formula, space group, case, theory, remark, ΔE_sub [eV]
Ag3PS4, Pmn21, "Nb substituting for Ag (site 1 of 2), 1 in 12", GGA-PBEsol, -, 0.33
CaAgGe₂, "Pnma, no. 62", "point defect Hf_Ca, substitution level 1/8", HSE, -, 1.65
CsLi₂BaBr₅, "P4/mmm, no. 123", "point defect La_Ba, substitution level 1/4", PET-OMat-S (machine-learned potential), -, 0.84
zero-dimensional perovskite Cs₄PbBr₆, "R3̄c, no. 167", "point defect Ga_Pb, substitution level 1/4", DFT-LDA, doubtful: it includes the strain energy of another functional's geometry, 1.08
Y4SbAsSe2, P2/m, "Sn substituting for Sb, 1 in 4", r2SCAN+SOC, doubtful: it includes the strain energy of another functional's geometry, 0.89
CdSnP₂ chalcopyrite, -, "point defect Ti_Sn, substitution level 1/8", GGA-PBEsol, -, -0.60
hcp Y, P63/mmc, "Zr substituting for Y, 1 in 36", GGA-PBEsol, -, 0.41
TaVN, "P3m1, no. 156", "point defect Mo_Ta, substitution level 1/9", GGA-PBEsol, -, 0.89
Mg₁₄ZrAl, "Amm2, no. 38", "point defect Pb_Mg (site 5 of 7), substitution level 1/28", AM05, doubtful: it includes the strain energy of another functional's geometry, -0.21
MgZn3Se3Te, P3m1, "Sb substituting for Te, 1 in 4", GGA-PBEsol, -, 1.32
TaO₂, "I4₁/a, no. 88", "vanadium replacing Ta, substitution level 1/8", GGA-PBEsol, -, 0.36
Sc₂Zn₂O₅, "R3m, no. 160", "point defect Pb_Sc (5-fold site), substitution level 1/8", DFT-LDA, doubtful: it includes the strain energy of another functional's geometry, 8.38